Computed values

According to r2SCAN+rVV10 on rescaled PBEsol geometries, adsorbed atomic S on the (100) surface of Cu in Fm-3m (unreconstructed, with the step along [011], on the vicinal (9 -1 1) surface with terraces 11.4 Å wide, one S per 7.6 Å of step, with S at the step, bonded to 2 Cu of the step's edge and 2 Cu of the terrace) (remark: not checked against measurements) has an energy relative to its best terrace site of 0.00 eV.